Compound  Space group  Functional  Remark  ΔE_mix vs. I-42d AgGaTe₂ and I-42d NaGaTe₂ [meV/atom]
NaAgGa₂Te₄  I-4  r2SCAN0  doubtful: the cell and its end members may not have kept one structure  21.78